According to LDA, In-substituted perovskite BaZrO3 (1 In_Zr + 1 H_i per 8 f.u.) (unstressed, most stable arrangement identified, Pm space group, pseudo-cubic notation with a ≤ b ≤ c) (remark: the same calculation in r2SCAN+rVV10 missed its lab check) has a soft-mode frequency along the a axis of 114 cm^-1, a soft TO mode frequency for E ∥ b of 107 cm^-1, a frequency of the soft mode polarized along c of 132 cm^-1, a relative contribution of the soft mode to the lattice dielectric constant along a of 0.24, a fraction of the b-axis ionic permittivity due to the soft mode of 0.25 and a relative weight of the soft mode in the phonon part of the permittivity (E ∥ c) of 0.14. At the HSE06 level, Li_i–Al_Si in quartz (silica) (P3221, trigonal) (charge -1, spin 1/2, about C1 symmetry, nucleus: Al with 4 O at 1.70 to 1.76 Å and 1 Li at 2.56 Å, part of the defect, 5.06 Å from the atom with the most spin) (remark: this charge is never the stable one) shows a site spin magnetisation (Voronoi-cell integration) of 0.000 electrons.